Task: estimate the vdW-DF3-opt1 result for neutral Al on the Ti site in Al3 C3 Hf4 Ti2 in C2/c (periodic cell with 24 atoms).
Answer: density of states within about 0.4 eV of the Fermi level 0.407 states/eV per atom

Q: What does DFT-r2SCAN give for PdZn3 in I4/mmm?
A: The density of states within about 0.2 eV of the Fermi level is 0.211 states/eV per atom and the mean Fermi velocity is 11.09 10⁵ m/s.